Calculated properties

With DD-PBE0 on HSE06 geometries, we obtain for Mn on Ga's site next to P on N's site in wurtzite GaN (space group P63mc) (charge 0, spin 2, about C3v symmetry, nucleus: Mn with 3 N at 1.99 Å and 1 P at 2.24 Å, part of the defect and with the most spin) (remark: transition-metal guests' couplings missed their lab check; the orbital term is left out, and may be large) an isotropic ⁵⁵Mn hyperfine coupling a of -84.3 MHz and an axial ⁵⁵Mn hyperfine coupling b (A∥ = a + 2b) of -27.1 MHz.
With DD-PBE0 on HSE06 geometries, we obtain for the Mn$_{Ga}$ defect in monoclinic Ga$_2$O$_3$ (charge -1, spin 5/2, on the Ga site with 6 O at a mean 2.00 Å, about Cs symmetry, nucleus: Mn with 6 O at 2.06 to 2.25 Å, part of the defect and with the most spin) (remark: transition-metal guests' couplings missed their lab check; the orbital term is left out, and may be large) an isotropic ⁵⁵Mn hyperfine coupling a of -160 MHz and an axial ⁵⁵Mn hyperfine coupling b (A∥ = a + 2b) of -1.06 MHz.
With HSE06, we obtain for the Mn$_{Hf}$ defect in hafnon (HfSiO$_4$) (charge -1, spin 2, about C2v symmetry, nucleus: Mn with 6 O at 1.97 to 2.22 Å, part of the defect and with the most spin) (remark: transition-metal guests' couplings missed their lab check; the orbital term is left out, and may be large) an isotropic ⁵⁵Mn hyperfine coupling a of -155 MHz and an axial ⁵⁵Mn hyperfine coupling b (A∥ = a + 2b) of -31.3 MHz.
With HSE06, we obtain for the Mn$_{La}$ defect in A-La$_2$O$_3$ (charge -1, spin 5/2, about C3v symmetry, nucleus: Mn with 4 O at 2.08 to 2.15 Å, part of the defect and with the most spin) (remark: transition-metal guests' couplings missed their lab check; the orbital term is left out, and may be large) an isotropic ⁵⁵Mn hyperfine coupling a of -117 MHz and an axial ⁵⁵Mn hyperfine coupling b (A∥ = a + 2b) of -1.84 MHz.
With PBEsol on HSE06 geometries, we obtain for Mn on Ti's site in rutile TiO2 (space group P42/mnm) (charge -1, spin 2, about D2h symmetry, nucleus: Mn with 6 O at 1.94 to 2.09 Å, part of the defect and with the most spin) (remark: transition-metal guests' couplings missed their lab check; the orbital term is left out, and may be large) an isotropic ⁵⁵Mn hyperfine coupling a of -107 MHz and an axial ⁵⁵Mn hyperfine coupling b (A∥ = a + 2b) of 24.3 MHz.